Computed values

RPBE run on V₂Ga₅ (space group P4/mbm), (100) facet, slab: large finished: RPBE-calculated hydrogen adsorption energy ΔE_H* = -0.699 eV